With r2SCAN+rVV10, we obtain for PrHBrCl (#160) a density of states effective mass for electrons of 3.3 m₀, a conduction band effective density of states N_c at 300 K of 1.5e+20 cm^-3, a spacing of the two lowest CBs of 0.00 eV, a hole effective mass of 1.7 m₀, a density of states effective mass of holes of 1.9 m₀ and an effective density of states at the valence band edge at 300 K of 6.7e+19 cm^-3.
With r2SCAN+U, we obtain for Cr₂GaYSr₂O₇ (#46) a density of states effective mass for electrons of 0.63 m₀, a conduction band effective density of states N_c at 300 K of 1.2e+19 cm^-3, a spacing of the two lowest conduction bands in the spin channel of the CBM of 0.81 eV, a hole effective mass of 1.5 m₀, a density of states effective mass of holes of 6.6 m₀ and an effective density of states at the valence band edge at 300 K of 4.2e+20 cm^-3.
With DFT-r2SCAN, we obtain for ZrHf₂Li₆N₆ (#162) a density of states effective mass for electrons of 2.8 m₀, a conduction band effective density of states N_c at 300 K of 1.2e+20 cm^-3, a spacing of the two lowest CBs of 0.30 eV, a hole effective mass of 0.62 m₀, a density of states effective mass of holes of 1.4 m₀ and an effective density of states at the valence band edge at 300 K of 4.2e+19 cm^-3.
With DFT-r2SCAN, we obtain for CsAuNH₃ (#15) a density of states effective mass for electrons of 1.5 m₀, a conduction band effective density of states N_c at 300 K of 4.7e+19 cm^-3, a spacing of the two lowest CBs of 0.25 eV, a hole effective mass of 0.67 m₀, a density of states effective mass of holes of 1.6 m₀ and an effective density of states at the valence band edge at 300 K of 5e+19 cm^-3.
With DFT-r2SCAN, we obtain for FeBe4Si (F-43m) a density of states effective mass for electrons of 3.7 m₀, a conduction band effective density of states N_c at 300 K of 1.8e+20 cm^-3, a spacing of the two lowest CBs of 1.56 eV, a hole effective mass of 1.4 m₀, a density of states effective mass of holes of 4.7 m₀ and an effective density of states at the valence band edge at 300 K of 2.6e+20 cm^-3.
Calculations on MgMn₂P₂O₈ (#5) with r2SCAN+U yield a density of states effective mass for electrons of 0.32 m₀, a conduction band effective density of states N_c at 300 K of 4.6e+18 cm^-3, a spacing of the two lowest conduction bands in the spin channel of the CBM of 1.13 eV, an energy of the opposite-spin conduction band minimum above the CBM of 0.22 eV, a hole effective mass of 2.2 m₀ and a density of states effective mass of holes of 3.1 m₀.
Calculations on C₁₇H₁₃ClFNO₃ (#2) with r2SCAN+rVV10 yield a density of states effective mass for electrons of 9.5 m₀, a conduction band effective density of states N_c at 300 K of 7.4e+20 cm^-3, a spacing of the two lowest CBs of 0.04 eV, a hole effective mass of 13 m₀, a density of states effective mass of holes of 7.6 m₀ and an effective density of states at the valence band edge at 300 K of 5.3e+20 cm^-3.
Calculations on Bi₂Li₄O₅ (#2) with DFT-r2SCAN yield a density of states effective mass for electrons of 2.8 m₀, a conduction band effective density of states N_c at 300 K of 1.2e+20 cm^-3, a spacing of the two lowest CBs of 0.47 eV, a hole effective mass of 2.2 m₀, a density of states effective mass of holes of 3.2 m₀ and an effective density of states at the valence band edge at 300 K of 1.4e+20 cm^-3.
Calculations on SrSHI (#186) with r2SCAN+rVV10 yield a density of states effective mass for electrons of 1.4 m₀, a conduction band effective density of states N_c at 300 K of 4.4e+19 cm^-3, a spacing of the two lowest CBs of 0.84 eV, a hole effective mass of 2.6 m₀, a density of states effective mass of holes of 9.2 m₀ and an effective density of states at the valence band edge at 300 K of 7e+20 cm^-3.
Calculations on Ca2B5O9Cl·H2O (Cc) with DFT-r2SCAN yield a density of states effective mass for electrons of 0.56 m₀, a conduction band effective density of states N_c at 300 K of 1.1e+19 cm^-3, a spacing of the two lowest CBs of 0.61 eV, a hole effective mass of 10 m₀, a density of states effective mass of holes of 12 m₀ and an effective density of states at the valence band edge at 300 K of 1e+21 cm^-3.
With r2SCAN+rVV10, we obtain for InBa₂AsS₅ (#36) a density of states effective mass for electrons of 1.8 m₀, a conduction band effective density of states N_c at 300 K of 6.1e+19 cm^-3, a spacing of the two lowest CBs of 0.00 eV, a hole effective mass of 0.98 m₀, a density of states effective mass of holes of 2.6 m₀ and an effective density of states at the valence band edge at 300 K of 1e+20 cm^-3.
With r2SCAN+U, we obtain for GaCrMoO6 (P42nm) a density of states effective mass for electrons of 5.4 m₀, a conduction band effective density of states N_c at 300 K of 3.1e+20 cm^-3, a spacing of the two lowest conduction bands in the spin channel of the CBM of 0.01 eV, a hole effective mass of 5.6 m₀, a density of states effective mass of holes of 10 m₀ and an effective density of states at the valence band edge at 300 K of 8.5e+20 cm^-3.